Calculated properties

| Crystal | Symmetry | Method | Result |
|---|---|---|---|
| Pd7Ca3As4 | C2/m, No. 12 | DFT (r2SCAN) | ⟨V_Bader⟩(Ca) 12.8 Å³; ⟨V_Bader⟩(Pd) 19.3 Å³; ⟨V_Bader⟩(As) 19.8 Å³ |
| SnInLiSe4 | I-4, No. 82 | r2SCAN+rVV10 | ⟨V_Bader⟩(Li) 3.8 Å³; ⟨V_Bader⟩(In) 20.9 Å³; ⟨V_Bader⟩(Sn) 21.3 Å³; ⟨V_Bader⟩(Se) 37.2 Å³ |
| InBeF5 | C2/c, No. 15 | DFT (r2SCAN) | ⟨V_Bader⟩(Be) 1.3 Å³; ⟨V_Bader⟩(In) 11.1 Å³; ⟨V_Bader⟩(F) 16.4 Å³ |
| Pd2PuLaAs2O2 | P4mm, No. 99 | DFT (r2SCAN) | ⟨V_Bader⟩(La) 19.4 Å³; ⟨V_Bader⟩(Pu) 19.0 Å³; ⟨V_Bader⟩(Pd) 18.1 Å³; ⟨V_Bader⟩(As) 21.6 Å³; ⟨V_Bader⟩(O) 12.8 Å³ |
| RhScLaSi2 | I-4m2, No. 119 | DFT (r2SCAN) | ⟨V_Bader⟩(La) 21.7 Å³; ⟨V_Bader⟩(Sc) 10.9 Å³; ⟨V_Bader⟩(Rh) 23.1 Å³; ⟨V_Bader⟩(Si) 21.1 Å³ |
| MnNi2S6 | C2/m, No. 12 | r2SCAN+rVV10 | ⟨V_Bader⟩(Ni) 8.9 Å³; ⟨V_Bader⟩(Mn) 8.8 Å³; ⟨V_Bader⟩(S) 22.0 Å³ |
| Ba2Rh2Ge | C2/c | DFT (r2SCAN) | ⟨V_Bader⟩(Ba) 26.6 Å³; ⟨V_Bader⟩(Rh) 24.9 Å³; ⟨V_Bader⟩(Ge) 22.5 Å³ |
| W2CrLiO8 | C2/c, No. 15 | r2SCAN+U | ⟨V_Bader⟩(Li) 3.2 Å³; ⟨V_Bader⟩(Cr) 7.6 Å³; ⟨V_Bader⟩(W) 8.8 Å³; ⟨V_Bader⟩(O) 12.5 Å³ |
| Co3Zr2Sc | P-3m1, No. 164 | DFT (r2SCAN) | ⟨V_Bader⟩(Sc) 10.6 Å³; ⟨V_Bader⟩(Zr) 14.5 Å³; ⟨V_Bader⟩(Co) 19.2 Å³ |
| Bi4Po3Se3 | Cm, No. 8 | r2SCAN+rVV10 | ⟨V_Bader⟩(Bi) 26.7 Å³; ⟨V_Bader⟩(Po) 41.8 Å³; ⟨V_Bader⟩(Se) 32.2 Å³ |
| C13H17Cl2N5O2Pt | P-1 | r2SCAN+rVV10 | ⟨V_Bader⟩(Pt) 18.8 Å³; ⟨V_Bader⟩(C) 10.2 Å³; ⟨V_Bader⟩(O) 16.7 Å³; ⟨V_Bader⟩(N) 10.9 Å³; ⟨V_Bader⟩(H) 5.5 Å³; ⟨V_Bader⟩(Cl) 32.9 Å³ |
| IrRhYSi2 | I-4m2, No. 119 | DFT (r2SCAN) | ⟨V_Bader⟩(Y) 14.5 Å³; ⟨V_Bader⟩(Rh) 18.4 Å³; ⟨V_Bader⟩(Ir) 22.4 Å³; ⟨V_Bader⟩(Si) 13.2 Å³ |